Formula; Space group; Method; E_f [eV per atom]
In2GaAlO6; R3; SevenNet-0 (machine-learned potential); -1.98
Cd2Hg2Se3Te; Pm; MACE-MPA-0 (machine-learned potential); -0.40